Simulation summary

Ga3BN3P in P3m1 | DFT (PBEsol) | heat of formation -0.53 eV/atom